Computed values

Formula & Space group & System & Method & Remark & Result \\
\hline
ZrScCo$_{4}$Al$_{2}$ & P4/mmm & - & PBEsol & - & volume 13.2 Å³ per atom \\
Mg$_{2}$Zn$_{4}$Se$_{4}$TeS & Cm & - & r²SCAN+D3(BJ) & doubtful: it includes the strain energy of another functional's geometry & enthalpy of mixing ΔH$_{mix}$ from the Imm2 end members MgZn$_{2}$Se$_{2}$Te and MgZn$_{2}$Se$_{2}$S 9.298 meV atom⁻¹ \\
Cs2NbOCl5 & I4mm & Se substituting for Cl (site 1 of 2), 1 in 20 & r²SCAN+rVV10 & - & ΔE$_{sub}$ 3.33 eV \\
tetragonal YNbO$_{4}$(1 0 1) slab & - & slab thickness = 9.3 Å & HSE06 & - & ionization energy 6.51 eV \\
AuSbS2 & P-1 & - & r2SCAN & - & electron effective mass 0.38 m_e \\
InSn$_{2}$Se$_{4}$(1 1 0) slab & I-42d & slab thickness = 10.4 Å & MS-B86bl & - & work function φ 4.88 eV \\
Ru2PtGa3 & P4/mmm & - & PET-OMAD-S (machine-learned potential) & - & volume 13.7 Å³ per atom \\
AcLaS$_{4}$ & Cm & - & HSE06 & - & calculated E$_{g}$ (direct) 3.609 eV; harmonic mean of the directional hole effective masses 0.639 m_e \\
Cu$_{2}$CdGeSeTe$_{3}$ & Cm & - & HSE06 & - & volume 27.4 Å³ per atom \\
In3Ga2Te5 & C2/m & - & HSE06 & doubtful: it includes the strain energy of another functional's geometry & E$_{form}$ -0.30 eV/atom \\
La$_{6}$GaSn$_{2}$ & - & thin film exposing the (10-10) face, around 7 Å in thickness, indices relative to the ordered structure's axes, outermost La exchanged for Ce & PBEsol & - & magnetization M 0.43 μB/atom \\
LaAl2C2 & P-3m1 & - & PBEsol+SOC & - & D(E) averaged from about 0.2 eV below to about 0.2 eV above E$_{F}$ 0.256 states/eV per atom \\
BaZrF6 & Cmme & (110) surface, 9.5 Å film & HSE03 & - & calculated band gap 8.28 eV \\
Nb$_{4}$Al$_{2}$CN & P-3m1 & Bi$_{Nb}$ center (next to 3 C), 1 out of 16 & PET-OMAD-S (machine-learned potential) & - & ΔE$_{sub}$ 4.84 eV \\
CaMgLaAg(1 1 0) slab & P4mm & slab thickness = 5.3 Å & HSE06 & - & work function φ 2.96 eV \\
monoclinic GaTe & - & Hg$_{Ga}$ center (site 1 of 3), 1 out of 18 & r²SCAN+D4 & doubtful & total spin moment m$_{s}$ of the cell 0.251 Bohr magnetons; maximum site-projected spin moment 0.031 Bohr magnetons \\
MgSc$_{3}$In(1 1 0) slab & Cmcm & slab thickness = 9.1 Å & r2SCAN & - & work function φ 3.38 eV \\
Mo2CoB2 & Immm & (100) surface, 7.9 Å film & PBEsol & doubtful: the cells may differ in a second way, such as a distortion that only some of them made, so their differences needn't come from the stated change & D(E) averaged from about 0.2 eV below to about 0.2 eV above E$_{F}$ 0.693 states/eV per atom \\
Hf$_{2}$RuPdBi$_{2}$(0 1 0) slab & I-42d & slab thickness = 6.8 Å & HISS+SOC & doubtful: it includes the strain energy of another functional's geometry & surface energy σ 1.47 J m-2 \\
Hf8C3N3 & P-1 & - & LDA & - & D(E) averaged from about 0.4 eV below to about 0.4 eV above E$_{F}$ 0.450 states/eV per atom \\
InGa$_{2}$Al$_{2}$Sb$_{5}$(0 1 0) slab & Cm & slab thickness = 6.6 Å & r²SCAN+SOC & doubtful: it includes the strain energy of another functional's geometry & surface energy σ 0.58 J m-2 \\
YSbS$_{3}$(0 1 0) slab & P2$_{1}$/m & slab thickness = 6.1 Å & HSE06 & - & calculated band gap 1.87 eV \\
Hf$_{3}$RhPd$_{2}$Al$_{3}$(10-10) slab & P-62m & slab thickness = 12.4 Å & PBEsol & - & surface energy σ 2.17 J m-2 \\
CaLa$_{2}$Si$_{2}$ & P4/mbm & V$_{Si}^{0}$ center, relative to the pure elements, supercell of 30 atoms & PET-MAD-S 1.6 (machine-learned potential) & - & ΔE$_{f}$ 2.51 eV \\
CsCaInBr$_{6}$(11-20) slab & P312 & slab thickness = 7.2 Å & PBEsol & - & surface energy σ 0.13 J m-2 \\
Cd$_{2}$HgO$_{3}$ & Cc & - & rev-vdW-DF2 & - & electron effective mass 1.85 m_e \\
Co2CuSi2 & P4/mbm & Au substituting for Co, 1 in 12 & r2SCAN & - & D(E) averaged from about 0.4 eV below to about 0.4 eV above E$_{F}$ 0.319 states/eV per atom \\
CoPt$_{3}$Ni$_{3}$(0 1 0) slab & Imm2 & slab thickness = 3.6 Å & r2SCAN & - & D(E) averaged from about 0.2 eV below to about 0.2 eV above E$_{F}$ 1.026 states/eV per atom; electron spin polarization in an energy window around E$_{F}$ -61.28 %; maximum site-projected spin moment 2.240 Bohr magnetons \\
CsBeCuS$_{2}$ & Cmme & Mg$_{Be}$ center, 1 out of 8 & r2SCAN & - & ΔE$_{sub}$ -0.80 eV \\
FeNiAl2 & P4/mmm & Cu substituting for Ni, 1 in 8 & HSE06 & - & D(E) averaged from about 0.4 eV below to about 0.4 eV above E$_{F}$ 0.215 states/eV per atom \\
W$_{2}$Mo$_{3}$S$_{9}$Se & - & V$_{S}^{0}$ center (site 8 of 9) in a sheet, relative to the pure elements, supercell of 30 atoms & HSE06 & - & ΔE$_{f}$ 3.00 eV \\
TiTaMo3 & Fmm2 & (010) surface, 4.5 Å film & HSE06 & - & work function φ 4.65 eV \\